Computed values

When substitutional Co on the Hf site (Co$_{\mathrm{Hf}}$) in ordered Hf$_{0.5}$Zr$_{0.5}$O$_2$ (#7) (polar orthorhombic phase, Hf and Zr in alternate (001) planes, charge -3, spin 1, about C1 symmetry, nucleus: O with 1 Zr at 2.01 Å, 1 Hf at 2.04 Å and 1 Co at 2.07 Å, 2.07 Å from the atom with the most spin) is calculated with r²SCAN on HSE06 geometries, the quadrupole coupling eQVzz/h of ¹⁷O is -1.71 MHz and the net spin on the atom (in its Voronoi cell) is 0.015 electrons.
When an As vacancy near the interface of pseudomorphic Al$_{0.25}$Ga$_{0.75}$As on GaAs(001) (depth in Al$_{0.25}$Ga$_{0.75}$As = 2.1 Å relative to interface 1, first-shell neighbours 1×Al, 3×Ga) is calculated with HISS (remark: one site in one model; the same calculation in HSE06 missed its lab check), the transition level above valence band of GaAs (+3/+1) is 0.10 eV.